DFT results

At the optB88-vdW//r2SCAN+rVV10 level, the reaction O-H* + Hf(MeCp)2Me(OMe) → O-Hf(MeCp)2(OMe)* + CH4 (Hf(MeCp)2Me(OMe) = methoxo(methyl)bis(methylcyclopentadienyl)hafnium) on O-terminated TiN(111) with 1 ML O on the sites of the next N layer and H on 1/3 of the O atoms (lateral cell area: 1.62 nm²) (remark: r2SCAN+rVV10 missed its lab check on barriers; a lower path may exist) shows an activation barrier (from the adsorbed state) of 0.99 eV and a transition-state energy (relative to the separated reactants) of -0.41 eV.
According to rev-vdW-DF2//r2SCAN+rVV10, the reaction MoH(C5H5)2* + H2 → MoH2(C5H5)* + CpH on amorphous HfO₂ with adsorbed O-MoH(C₅H₅)₂* (OH density 6.7 per nm²) from the reaction of molybdenocene dihydride with O-H* that releases H₂ (lateral cell area: 1.19 nm²) (remark: not checked against measurements; a lower path may exist; one patch of a glass that a learned potential made; the reference surface relaxed to a lower form) has an activation barrier (from the adsorbed state) of 1.80 eV and a transition-state energy (relative to the separated reactants) of 1.69 eV.
According to r2SCAN+rVV10, the reaction C4H3S* + H2O → thiophene + OH* at a full inhibitor layer of thiophene (bound by thiophene → C4H3S* + ½ H2; 4.7 per nm²) on Cu(111) (clean surface) (lateral cell area: 1.48 nm²) (remark: this method missed its lab check on layers' densities and losses; a higher saddle may lie on the way; includes a rearrangement of the surface; other bonds change too; the reference surface relaxed to a lower form; the surface rearranged as it relaxed) has an activation barrier (from the adsorbed state) of 0.87 eV.
According to HSE06-D3(BJ)//r2SCAN+rVV10, the reaction Co(C5H5)* + H2 → CoH* + CpH on a-SiO₂ (4.1 OH/nm²) bearing O-Co(C₅H₅)* formed by O-H* + Cp2Co → O-Co(C₅H₅)* + CpH (lateral cell area: 1.45 nm²) (remark: not checked against measurements; a spin crossing wasn't calculated; one patch of a glass that a learned potential made; the precursor's own reaction is doubtful; the slab has a lower form) has an activation barrier (from the adsorbed state) of 0.93 eV and a transition-state energy (relative to the separated reactants) of 0.93 eV.
According to rev-vdW-DF2//r2SCAN+rVV10, the reaction Si-H* + Ru(dmbd)(CO)3 → Si-Ru(CO)3(dmbd·H)* (Ru(dmbd)(CO)3 = tricarbonyl(2,3-dimethylbutadiene)ruthenium) on β-Si₃N₄(0001) surface terminated with 6.0 Si-H and 6.0 NH groups per nm² (lateral cell area: 1.50 nm²) (remark: r2SCAN+rVV10 missed its lab check on barriers) has an activation barrier (from the adsorbed state) of 2.00 eV and a transition-state energy (relative to the separated reactants) of 1.46 eV.
According to optB88-vdW//r2SCAN+rVV10, the reaction C5H7N2* + H2 → IMe + H* at a full inhibitor layer of 1,3-dimethylimidazol-2-ylidene (bound by IMe → C5H7N2* + ½ H2; 3.8 per nm²) on Ru(0001) (clean surface) (lateral cell area: 1.57 nm²) (remark: r2SCAN+rVV10 missed its lab check on layers' densities and losses; a barrierless path may exist; the saddle may be that of another motion) has an activation barrier (from the adsorbed state) of 0.54 eV, a transition-state energy (relative to the separated reactants) of 0.45 eV and a largest barrier from a minimum on the path itself of 0.60 eV.
According to r2SCAN+rVV10, the reaction Ge2H6 → GeH2(GeH3)* + H* (opening one of the surface's Si-Si bonds) on Si(110) covered by a monolayer of hydrogen (one atom bound to each uppermost Si) (lateral cell area: 1.25 nm²) (remark: this method missed its lab check on barriers; a higher saddle may lie on the way; other bonds change too) has an activation barrier (from the adsorbed state) of 2.37 eV and a transition-state energy (relative to the separated reactants) of 2.13 eV.
According to HSE06-D3(BJ)//r2SCAN+rVV10, the reaction MoCl5 → MoCl5* (in which the surface's Si-Ge bond parts) on hydrogen-passivated Si₀.₅Ge₀.₅(100)-(2×1) surface with a single H on every dimer atom (lateral cell area: 1.22 nm²) (remark: r2SCAN+rVV10 missed its lab check on barriers; a structure isn't fully relaxed; one random arrangement of the alloy; other bonds change too) has an activation barrier (from the adsorbed state) of 0.76 eV and a transition-state energy (relative to the separated reactants) of -0.32 eV.
At the rev-vdW-DF2//r2SCAN+rVV10 level, the reaction Mo(cht)(CO)3 → Mo(cht)(CO)2* + CO (Mo(cht)(CO)3 = tricarbonyl(cycloheptatriene)molybdenum) on wurtzite-type CoO(0001) surface with a bridging OH coverage of 5.7 nm⁻² (model of the native oxide of Co) (lateral cell area: 1.40 nm²) (remark: r2SCAN+rVV10 missed its lab check on barriers; an approximate top, which may be no true saddle; includes a rearrangement of the surface; the adsorbed molecule has a nearly broken bond; the saddle may be that of another motion; this method nearly closes the oxide's gap) shows an activation barrier (from the adsorbed state) of 0.61 eV.
According to r2SCAN+rVV10, the reaction Hf(NMe2)4 → C8H23HfN4* + H* (by C-H scission, on the surface's metal atoms; Hf(NMe2)4 = tetrakis(dimethylamido)hafnium) at a full inhibitor layer of 3-hexyne (bound by hexyne → C6H9* + ½ H2; 3.2 per nm²) on bare cubic TaN(100), distorted (1.54 nm² cell) (remark: not checked against measurements; its electronic state is in doubt; the ideal slab's distortion is peculiar to this cell) has an activation barrier (from the adsorbed state) of 1.69 eV.
According to r2SCAN+rVV10, the reaction Mo(MeCp)(CO)2(NO) → Mo(MeCp)(CO)(NO)* + CO (Mo(MeCp)(CO)2(NO) = dicarbonyl(methylcyclopentadienyl)(nitrosyl)molybdenum) on a-WO₃ with 4.1 OH/nm² (W native oxide model) (lateral cell area: 1.46 nm²) (remark: this method missed its lab check on barriers; a lower path may exist; one patch of a glass that a learned potential made) has an activation barrier (from the adsorbed state) of 1.41 eV and a transition-state energy (relative to the separated reactants) of 0.53 eV.
According to RPBE//r2SCAN+rVV10, the reaction Ru(acac)3 → C15H20O6Ru* + H* (by C-H scission; Ru(acac)3 = tris(acetylacetonato)ruthenium) on W(110) (clean surface) (lateral cell area: 1.48 nm²) (remark: r2SCAN+rVV10 missed its lab check on barriers; a lower path may exist; crowded by its periodic images; the adsorbed molecule has a nearly broken bond) has an activation barrier (from the adsorbed state) of 1.51 eV.